{"formula": "famatinite-type GaIn₃As₄", "sg": "I-42m, #121", "case": "+3% uniaxial strain along [001]", "xc": "DFT-r2SCAN", "strain energy [meV atom⁻¹]": 4.430, "uniaxial stress (tension positive) [GPa]": 1.829}